CdZnSb4 [P212121] by AMSET without the carriers' screening of phonons (r2SCAN's bands fitted to HSE06's, with spin-orbit coupling) → AMSET thermopower at n = 10¹⁹ cm⁻³ and T = 600 K -410 uV/K, polar optical phonon scattering rate of electrons in the pure crystal at 600 K 19.6 per ps